crystal & symmetry & case & method & remark & result \\
\hline
ZrSn2S5Se & P3m1 & +0.8% biaxial strain in the (0001) plane & LDA+SOC & - & calculated band gap 0.6 eV \\
CPb3 & P3m1 & - & WC & - & density of states within about 0.4 eV of the Fermi level 0.409 states/eV per atom \\
AgCuZn2 & I-4m2 & - & GGA-PBEsol & - & volume 14 Å³ per atom \\
Zr2CuZn & P4/mmm & - & HSE12s & without LO-TO splitting & highest zone-center phonon frequency 178 cm⁻¹ \\
WAg2Cu & P4/mmm & - & GGA-PBEsol & - & bulk modulus 177 GPa \\
BaSrAg2Ga2 & P-3m1 & - & r2SCAN+SOC & - & volume 28 Å³ per atom \\
Cd4Zn3S5Te2 & R3m & -0.5% biaxial strain in the (0001) plane & HISS & - & calculated smallest direct gap 0.785 eV; energy relative to the unstrained cell 0.435 meV/atom; mean in-plane stress, positive in tension -0.547 GPa \\
WPtRu & P4/nmm & - & r²SCAN & doubtful & resistivity from phonons at 300 K (in the basal plane) 9.006 μΩ cm \\
Au2In2Sb & P-3m1 & -1.5% uniaxial strain along [11-20] & HSE & - & calculated band gap 0.0 eV \\
Zn4Se3Te & Cm & - & N12 & - & hole mass (harmonic mean over directions) 0.270 m_e \\
KHClI & Pm & - & r2SCAN+SOC & - & mean electron effective mass 0.43 electron masses \\
Cs2ZrBr5I & I4mm & +1.6% biaxial strain in the (100) plane, other dimensions held & GGA-PBEsol & - & energy relative to the unstrained cell 1.382 meV/atom; mean in-plane stress, positive in tension 0.356 GPa \\